## Si–Si bond breaking by F⁻ attack on Si(SiH3)F2-SiH3 in water (cluster model for Si), 4 further explicit waters, etchant at 1 mol/L, associative path
LC-ωPBE-D3(BJ)/SMD//B3LYP-D4 results
remark: this method missed its lab check; the change with temperature is unreliable
log10 of the Eyring rate per bond in s⁻¹ (80 °C, 1 mol/L of etchant): 1.1

## aqueous-phase H2O2 oxidation of the Si(OH)3-SiH2OH cluster model of Si at its Si-Si bond, 3 further explicit waters, etchant at 1 mol/L, multistep oxidation
PBE0-D3(BJ)/SMD//B3LYP-D4 results
remark: this method missed its lab check; the change with temperature is unreliable
log10 of the Eyring rate per bond in s⁻¹ (80 °C, 1 mol/L of etchant): -1.0

## NH4⁺-assisted Hf–O cleavage by aqueous HF2⁻ in the Hf(OH)3-OHf(OH)3 model of HfO2, 3 further explicit waters, etchant at 1 mol/L, its parts already together, a path on which the metal first binds the new group
ωB97M-V/C-PCM//B3LYP-D4 results
remark: this method missed its lab check; the change with temperature is unreliable; the metal has fewer neighbors than in many solids, so may react far more easily than its film; the metal may hold too few waters; ωB97M-V's barriers on metals are below measured ones; forms with a further bridge, which can be much lower, were left out
log10 of the Eyring rate per bond in s⁻¹ (80 °C, 1 mol/L of preassociated etchant): 4.7

## aqueous cleavage of the Si-H bond of SiH2(NH2)-H (a cluster model of hydrogen-rich nitride or polysilazane) by HF, 3 further explicit waters, etchant at 1 mol/L, associative path
DLPNO-CCSD(T)/CBS//B3LYP-D4 plus ωB97M-V/SMD solvation results
remark: this method missed its lab check; the change with temperature is unreliable; probably overstates the barrier, as another protonated group would leave first
log10 of the Eyring rate per bond in s⁻¹ (80 °C, 1 mol/L of etchant): -4.4